First-principles data

compound & space group & system & functional & remark & result \\
\hline
zinc-blende Ge$_{0.5}$Si$_{0.5}$ & F-43m & Al$_{\mathrm{Si}}$ center, ordered model, q = -1, n$_{def}$ = 1×10²⁰ cm⁻³, without phonon-carrier scattering & PBEsol (partly with r2SCAN force constants) + T-matrix and Boltzmann transport & the same calculation in r2SCAN missed its lab check on dopants that give free carriers; the change in the bonds probably reaches beyond the atoms calculated; the real, disordered material conducts heat much less well & lattice thermal conductivity at 300 K with a boundary scattering length of 20 nm 8.55 W m⁻¹ K⁻¹; lattice thermal conductivity at 300 K with a boundary scattering length of 100 nm 20.1 W m⁻¹ K⁻¹; lattice thermal conductivity at 300 K with a boundary scattering length of 1000 nm 43.7 W m⁻¹ K⁻¹ \\
zinc-blende GaSb & F-43m & Zn on Ga's site, charge -1, no free-carrier scattering, 1e20 defects/cm³ & PBEsol (partly with r2SCAN force constants) + T-matrix and Boltzmann transport & the same calculation in r2SCAN missed its lab check on dopants that give free carriers; the host's gap nearly or wholly closes in this functional & lattice thermal conductivity at 300 K with defect scattering from the mass difference only 29.9 W m⁻¹ K⁻¹ \\
4H-SiC & - & Mg$_{\mathrm{C}}$ center, polytype 4H, Mg relaxed away from the quasi-cubic C position, defect charge +2, 2 unpaired electrons, 1×10²⁰ defects per cm³, phonon scattering by carriers excluded & HSE06 (partly with r2SCAN force constants) + T-matrix and Boltzmann transport & the same calculation in r2SCAN missed its lab check on dopants that give free carriers; the defect's scattering is probably a little low; leaves out scattering by the defect's spin or reorientation; may not be converged in the phonon mesh; from a small supercell, whose images affect the defect strongly & lattice thermal conductivity perpendicular to the c axis at 300 K 166 W m⁻¹ K⁻¹; lattice contribution to the thermal conductivity in the c direction at 300 K 160 W m⁻¹ K⁻¹ \\
β-Ga$_{2}$O$_{3}$ & - & In$_{\mathrm{Ga}}$ center, octahedral Ga site, neutral charge state, directionally averaged & PBEsol (partly with r2SCAN force constants) + T-matrix and Boltzmann transport & the same calculation in r2SCAN missed its lab check & lattice contribution to the thermal conductivity at 300 K with 1 × 10¹⁷ defects per cm³ 17.0 W m⁻¹ K⁻¹; lattice component of the thermal conductivity at 300 K with 1 × 10¹⁸ defects per cm³ 16.9 W m⁻¹ K⁻¹; 300 K lattice thermal conductivity at a defect density of 1E19 cm-3 16.8 W m⁻¹ K⁻¹; lattice thermal conductivity κ$_{L}$ (300 K, 1e20 defects/cm³) 15.4 W m⁻¹ K⁻¹; κ$_{L}$ at 300 K with 1 × 10²¹ defects/cm³ 10.7 W m⁻¹ K⁻¹ \\
zinc-blende InP & - & Sb$_{\mathrm{In}}$ center, charge state +1, 1 unpaired electron, free-carrier scattering neglected, defect concentration 1 × 10²⁰ cm⁻³ & HSE06 (partly with r2SCAN force constants) + T-matrix and Boltzmann transport & the same calculation in r2SCAN missed its lab check on dopants that give free carriers; leaves out scattering by the defect's spin or reorientation; from a small supercell, whose images affect the defect strongly & lattice thermal conductivity at 300 K with defect scattering from the mass difference only 70.6 W m⁻¹ K⁻¹ \\
β-Si$_{3}$N$_{4}$ & - & Cr$_{\mathrm{Si}}$ center, zero charge, 2 unpaired e⁻, directional avg. & PBEsol (partly with r2SCAN force constants) + T-matrix and Boltzmann transport & the same calculation in r2SCAN missed its lab check; leaves out scattering by the defect's spin or reorientation; this method makes the pure crystal's conductivity far too high & lattice contribution to the thermal conductivity at 300 K with 1 × 10¹⁷ defects per cm³ 163 W m⁻¹ K⁻¹; lattice component of the thermal conductivity at 300 K with 1 × 10¹⁸ defects per cm³ 160 W m⁻¹ K⁻¹; 300 K lattice thermal conductivity at a defect density of 1E19 cm-3 143 W m⁻¹ K⁻¹; lattice thermal conductivity κ$_{L}$ (300 K, 1e20 defects/cm³) 86.3 W m⁻¹ K⁻¹; κ$_{L}$ at 300 K with 1 × 10²¹ defects/cm³ 35.3 W m⁻¹ K⁻¹ \\
zinc-blende GaAs & F-43m & interstitial P, charge +1, no free-carrier scattering, 1e20 defects/cm³ & r2SCAN + T-matrix and Boltzmann transport & this method missed its lab check on dopants that give free carriers; the defect's scattering is probably a little low & lattice thermal conductivity at 300 K with a boundary scattering length of 20 nm 5.03 W m⁻¹ K⁻¹; lattice thermal conductivity at 300 K with a boundary scattering length of 100 nm 8.67 W m⁻¹ K⁻¹; lattice thermal conductivity at 300 K with a boundary scattering length of 1000 nm 12.4 W m⁻¹ K⁻¹ \\
monoclinic HfO$_{2}$ & - & Hf vacancy, -4 charge state, 1 × 10²⁰ defects per cm³, excluding scattering by free carriers, isotropic average & r2SCAN + T-matrix and Boltzmann transport & this method missed its lab check on dopants that give free carriers; the defect's scattering is probably a little low; the change in the bonds probably reaches beyond the atoms calculated; the host's anharmonic force constants fit less well than usual; a lower structure may have been missed; this charge state may not be the stable one & lattice thermal conductivity at 300 K with a boundary scattering length of 20 nm 4.05 W m⁻¹ K⁻¹; lattice thermal conductivity at 300 K with a boundary scattering length of 100 nm 5.52 W m⁻¹ K⁻¹; lattice thermal conductivity at 300 K with a boundary scattering length of 1000 nm 7.30 W m⁻¹ K⁻¹ \\
wurtzite GaN & - & Si$_{\mathrm{Ga}}$ center, charge state +1, free-carrier scattering neglected, directionally averaged & r2SCAN + T-matrix and Boltzmann transport & this method missed its lab check on dopants that give free carriers; the defect's scattering is probably a little low & lattice contribution to the thermal conductivity at 300 K with 1 × 10¹⁷ defects per cm³ 240 W m⁻¹ K⁻¹; lattice component of the thermal conductivity at 300 K with 1 × 10¹⁸ defects per cm³ 238 W m⁻¹ K⁻¹; 300 K lattice thermal conductivity at a defect density of 1E19 cm-3 222 W m⁻¹ K⁻¹; lattice thermal conductivity κ$_{L}$ (300 K, 1e20 defects/cm³) 162 W m⁻¹ K⁻¹; κ$_{L}$ at 300 K with 1 × 10²¹ defects/cm³ 78.5 W m⁻¹ K⁻¹ \\
Ga1 In1 O4 Zn1 & R3m & P$_{\mathrm{In}}$ center, ordered approximant, 1e20 defects/cc, each with charge +2, excl. free-carrier scattering, directional avg. & r2SCAN + T-matrix and Boltzmann transport & this method missed its lab check on dopants that give free carriers; the real, disordered material conducts heat much less well & lattice thermal conductivity at 300 K with defect scattering from the mass difference only 23.2 W m⁻¹ K⁻¹ \\
wurtzite AlN & P63mc & Mn on Al's site, charge -1, 5 unpaired electrons, no free-carrier scattering, 1e20 defects/cm³, averaged over directions & PBEsol (partly with r2SCAN force constants) + T-matrix and Boltzmann transport & the same calculation in r2SCAN missed its lab check on dopants that give free carriers; the defect's scattering is probably a little low; leaves out scattering by the defect's spin or reorientation & lattice thermal conductivity at 300 K with a boundary scattering length of 20 nm 28.0 W m⁻¹ K⁻¹; lattice thermal conductivity at 300 K with a boundary scattering length of 100 nm 57.7 W m⁻¹ K⁻¹; lattice thermal conductivity at 300 K with a boundary scattering length of 1000 nm 97.4 W m⁻¹ K⁻¹ \\
sapphire (Al$_{2}$O$_{3}$) & - & Pt$_{\mathrm{Al}}$ center, [defect] = 1×10²⁰ cm⁻³, q = +1, ignoring scattering from mobile carriers & PBEsol (partly with r2SCAN force constants) + T-matrix and Boltzmann transport & the same calculation in r2SCAN missed its lab check on dopants that give free carriers; the defect's scattering is probably a little low & lattice thermal conductivity perpendicular to the c axis at 300 K 24.0 W m⁻¹ K⁻¹; lattice contribution to the thermal conductivity in the c direction at 300 K 24.2 W m⁻¹ K⁻¹ \\
cubic BAs & F-43m & P on As's site, neutral, 1e20 defects/cm³ & PBEsol (partly with r2SCAN force constants) + T-matrix and Boltzmann transport & the same calculation in r2SCAN missed its lab check & lattice thermal conductivity at 300 K with defect scattering from the mass difference only 260 W m⁻¹ K⁻¹; κ$_{lat}$ at 300 K with the defect modeled as a pure force-constant perturbation 882 W m⁻¹ K⁻¹ \\
C & Fd-3m & Nb$_{\mathrm{C}}$ center, q = -1, S = 2/2, without phonon–carrier scattering, n$_{def}$ = 1×10²⁰ cm⁻³ & HSE06 (partly with r2SCAN force constants) + T-matrix and Boltzmann transport & the same calculation in r2SCAN missed its lab check on dopants that give free carriers; leaves out scattering by the defect's spin or reorientation; from a small supercell, whose images affect the defect strongly & lattice thermal conductivity at 300 K with a boundary scattering length of 20 nm 62.0 W m⁻¹ K⁻¹; lattice thermal conductivity at 300 K with a boundary scattering length of 100 nm 164 W m⁻¹ K⁻¹; lattice thermal conductivity at 300 K with a boundary scattering length of 1000 nm 308 W m⁻¹ K⁻¹ \\
rock-salt MgO & - & As$_{\mathrm{O}}$ center, neutral charge state, 1 unpaired electron, defect concentration 1 × 10²⁰ cm⁻³ & r2SCAN + T-matrix and Boltzmann transport & this method missed its lab check; leaves out scattering by the defect's spin or reorientation & lattice thermal conductivity at 300 K with a boundary scattering length of 20 nm 14.0 W m⁻¹ K⁻¹; lattice thermal conductivity at 300 K with a boundary scattering length of 100 nm 20.1 W m⁻¹ K⁻¹; lattice thermal conductivity at 300 K with a boundary scattering length of 1000 nm 26.0 W m⁻¹ K⁻¹ \\
c-BN & - & P$_{\mathrm{N}}$ center, neutral charge state & PBEsol (partly with r2SCAN force constants) + T-matrix and Boltzmann transport & the same calculation in r2SCAN missed its lab check & lattice contribution to the thermal conductivity at 300 K with 1 × 10¹⁷ defects per cm³ 868 W m⁻¹ K⁻¹; lattice component of the thermal conductivity at 300 K with 1 × 10¹⁸ defects per cm³ 857 W m⁻¹ K⁻¹; 300 K lattice thermal conductivity at a defect density of 1E19 cm-3 782 W m⁻¹ K⁻¹; lattice thermal conductivity κ$_{L}$ (300 K, 1e20 defects/cm³) 529 W m⁻¹ K⁻¹; κ$_{L}$ at 300 K with 1 × 10²¹ defects/cm³ 247 W m⁻¹ K⁻¹ \\